Computed values

monoclinic ZrO2 (P21/c), Ru on Zr's site, charge +2, spin 1, about C1 symmetry, nucleus: Zr with 7 O at 2.04 to 2.27 Å, 3.45 Å from the atom with the most spin by PBEsol on HSE06 geometries (remark: hardly checked against measurements for such a metal; the ground state is unsure; the isotropic part lacks core polarization) → ⁹¹Zr anisotropic hyperfine coupling constant b (A∥ = a + 2b) -1.28 MHz
hafnium zirconate (#7), (F_O–Ta_Hf) defect complex, polar orthorhombic phase, Hf and Zr in alternate (001) planes, charge -1, spin 1/2, on the O site with 2 Hf and 2 Zr at a mean 2.19 Å, about C1 symmetry, nucleus: Zr with 6 O at 1.99 to 2.29 Å and 1 F at 2.33 Å, 3.88 Å from the atom with the most spin by r2SCAN on HSE06 geometries (remark: hardly checked against measurements for such a metal; this charge is never the stable one; the isotropic part lacks core polarization; in a test radical the isotropic part was over 25% off the all-electron value) → ⁹¹Zr anisotropic hyperfine coupling constant b (A∥ = a + 2b) -0.81 MHz
α-quartz silicon(IV) oxide, (Zr_Si–F_i) defect complex, charge 0, spin 1/2, about C1 symmetry, nucleus: Zr with 4 O at 1.91 to 2.16 Å and 1 F at 2.07 Å, part of the defect, 2.16 Å from the atom with the most spin by DD-PBE0 on HSE06 geometries (remark: the isotropic part lacks core polarization) → ⁹¹Zr anisotropic hyperfine coupling constant b (A∥ = a + 2b) -1.10 MHz
zirconium(IV) silicate (#141), (Al_Si–Al_Si) defect complex, charge -1, spin 1/2, about Cs symmetry, nucleus: Zr with 8 O at 2.11 to 2.34 Å, 2.34 Å from the atom with the most spin by DFT-HSE06 (remark: this charge is never the stable one; the isotropic part lacks core polarization) → ⁹¹Zr anisotropic hyperfine coupling constant b (A∥ = a + 2b) 0.35 MHz
polar orthorhombic hafnium(IV) oxide (#29), (La_Hf–Zr_Hf) defect complex, charge 0, spin 1/2, about C1 symmetry, nucleus: Zr with 7 O at 1.98 to 2.31 Å, part of the defect, 3.69 Å from the atom with the most spin by DD-PBE0 on HSE06 geometries (remark: a lower, rearranged state exists; the electron may be partly the host's own; the isotropic part lacks core polarization) → ⁹¹Zr anisotropic hyperfine coupling constant b (A∥ = a + 2b) -0.08 MHz